First-principles data

Crystal & Symmetry & Method & Result \\
\hline
SrNaSb & F-43m & r²SCAN+rVV10 & ρ 3.52 g/cm3; formation energy with respect to competing phases 68 meV/atom; cohesive energy (E_coh) 2.92 eV per atom \\
ordered LiBa0.5Ca0.5I3 & Amm2 & DFT (r2SCAN) & net magnetic moment μ 0.0 μ_B/atom \\
CrMnBa2O6 & Fm-3m & r²SCAN+U & ΔH_f -2.5 eV per atom \\
Al2Mn2LaB & P4/mmm & DFT-PBE & largest atomic magnetic moment 1.35 μB; μ_0M 0.00 T; absolute value of the spin polarization at E_F 0.0 %; energy of the lowest non-ferromagnetic order relative to the ferromagnetic state -1 meV per magnetic atom \\
FeAgLi2O4 & I-4m2 & r²SCAN+U & ρ 5.23 g/cm3; formation energy with respect to competing phases 67 meV/atom \\
NiLiO2 & C2/m & r²SCAN+U+rVV10 & volume per atom 8 Å3/atom \\
BeW2B2 & Immm & DFT (r2SCAN) & volume per atom 10 Å3/atom \\
TeO2F2 & R-3c & DFT (r2SCAN) & ρ 5.38 g/cm3; formation energy with respect to competing phases 11 meV/atom; cohesive energy (E_coh) 3.45 eV per atom \\